Within r²SCAN, rhombohedral Cr8FeS16Zn3 (space group No. 160) is found to have a number of electrons in occupied 3d states per Zn atom of 10, a barycentre of the filled part of the Zn 3d band referenced to the valence band edge Ev of -7.35 eV, a number of electrons in occupied 3d states per Fe atom of 6.4, a barycentre of the filled part of the Fe 3d band referenced to the valence band edge Ev of -3.18 eV, a number of electrons in occupied 3d states per Cr atom of 4.7 and a barycentre of the filled part of the Cr 3d band referenced to the valence band edge Ev of -2.75 eV.
Within r²SCAN, hexagonal GaNbRu (space group No. 194) is found to have a Nb-4d N(EF) per eV per Nb atom of 0.59, a Ru-4d N(EF) per eV per Ru atom of 0.78, a Ga-4s N(EF) per eV per Ga atom of 0.008 and a Ga-4p N(EF) per eV per Ga atom of 0.14.
Within r²SCAN+U shifted to the HSE06 gap, tetragonal CoF6LiNi (space group No. 102) is found to have an optical absorption edge at 1 μm⁻¹ (direct transitions only) of 3.08 eV, a calculated optical absorption onset relative to Eg of 0.04 eV, an optical absorption edge at 10 μm⁻¹ (direct transitions only) of 3.55 eV, an α_dir(589 nm) of 0.00 per μm and an ideal solar conversion efficiency of a 0.5 micron thick PV cell without phonon-assisted absorption of 3.6 %.
tetragonal Ag3Ge4Sr2Zn (space group No. 115) was studied in r²SCAN, where its interband ε2 at 3 eV equals 12 and its interband ε2 at 5 eV equals 6.0.
tetragonal Ag2In2La (space group No. 139) was studied in r²SCAN, where its dip position in the reflection spectrum equals 480 nm and its reflectivity at the dip equals 36 %.
Within r²SCAN, cubic FeIrVZn (space group No. 216) is found to have a DOS at the Fermi level of 0.82 per eV per atom.
Within r²SCAN+rVV10, orthorhombic La7S5Sb (space group No. 63) is found to have a number of electrons in occupied 5d states per La atom of 2.1, a La 5d-band center vs. EF (occupied states) of -2.76 eV, a number of electrons in occupied 4f states per La atom of 0.2, a La 4f-band center vs. EF (occupied states) of -2.30 eV, a number of electrons in occupied 5s states per Sb atom of 1.5 and a Sb 5s-band center vs. EF (occupied states) of -9.31 eV.
Within r²SCAN, orthorhombic GaTb (space group No. 63) is found to have a reflectance at a wavelength of 450 nm of 38 %, a reflectance at a wavelength of 550 nm of 44 %, a reflectance at a wavelength of 633 nm of 45 % and a reflectance at a wavelength of 650 nm of 46 %.